DFT results

AlGaNAs in #156, +2.4% uniaxial deformation along [11-20], cell otherwise fixed by DFT-PBEsol → N(E) within ~0.2 eV of E_F 0.095 states/eV per atom, energy relative to the unstrained structure 4.353 meV/atom, uniaxial normal stress (compression negative) 3.717 GPa
tantalum vanadium molybdenum sulfide (TaV2MoS6) in #146 by MS2 (remark: not the ground state; doubtful) → N(E) within ~0.2 eV of E_F 0.436 states/eV per atom, spin polarization near E_F 65.05 %, largest on-site spin moment 1.784 Bohr magnetons
AuAgPb3 in C2, -4.5% uniaxial strain along [001] by DFT-PBE → N(E) within ~0.2 eV of E_F 0.414 states/eV per atom
Mo2NbS3Se3 in #156, +1.5% (0001) biaxial strain by TPSS → N(E) within ~0.2 eV of E_F 0.292 states/eV per atom
Nb in Im-3m by DFT-r2SCAN → N(E) within ~0.2 eV of E_F 1.463 states/eV per atom, ⟨v_F⟩ 5.768 10⁵ m/s
rock-salt LaS in #225 by DFT (LDA) → N(E) within ~0.2 eV of E_F 0.461 states/eV per atom, ⟨v_F⟩ 8.710 10⁵ m/s
intermetallic LaCu3Pt2 in #191, +1.6% [1-100] uniaxial strain by DFT-PBEsol → N(E) within ~0.2 eV of E_F 0.279 states/eV per atom, energy relative to the unstrained structure 1.731 meV/atom, uniaxial normal stress (compression negative) 2.219 GPa
intermetallic TiW in #65 by LDA (VWN) → N(E) within ~0.2 eV of E_F 1.416 states/eV per atom, ⟨v_F⟩ 4.001 10⁵ m/s
tin germanide (SnGe2) in #156 by DFT (LDA) → N(E) within ~0.2 eV of E_F 0.040 states/eV per atom, arithmetic mean of the Voigt and Reuss shear moduli 40.12 GPa, Young's modulus (Voigt–Reuss–Hill average) 98.42 GPa, C11 117.5 GPa, C12 34.32 GPa, C13 26.90 GPa
Sb in #225 by SCAN → N(E) within ~0.2 eV of E_F 0.673 states/eV per atom, ⟨v_F⟩ 14.33 10⁵ m/s
TaSi3Ge4 in #38 by revPBE → N(E) within ~0.2 eV of E_F 0.339 states/eV per atom
HfCoNiSi2 in I-4m2, +2.4% biaxial strain in the (110) plane by RPBE → N(E) within ~0.2 eV of E_F 0.615 states/eV per atom, spin polarization near E_F 6.62 %, largest on-site spin moment 0.435 Bohr magnetons
ordered W0.5Mo0.5 in #67, +1.5% (001) biaxial strain by DFT-PBE → N(E) within ~0.2 eV of E_F 0.548 states/eV per atom, ⟨v_F⟩ 7.431 10⁵ m/s, energy relative to the unstrained structure 10.20 meV/atom, mean in-plane normal stress in the tension-positive convention 6.546 GPa
nickel niobium sulfide (NiNbS4) in #187, biaxially strained by +2.4% in the (0001) plane, cell otherwise fixed by vdW-DF-cx → N(E) within ~0.2 eV of E_F 0.532 states/eV per atom, energy relative to the unstrained structure 11.28 meV/atom, mean in-plane normal stress in the tension-positive convention 4.451 GPa
indium iron oxide (InFeO3) in #194, under +5.4% shear between [0001] and [11-20] by SCAN → N(E) within ~0.2 eV of E_F 0.257 states/eV per atom, spin polarization near E_F 40.26 %, largest on-site spin moment 4.024 Bohr magnetons
niobium tungsten selenide (NbWSe4), two-dimensional (2D) nanosheet by DFT-PBE → N(E) within ~0.2 eV of E_F 0.577 states/eV per atom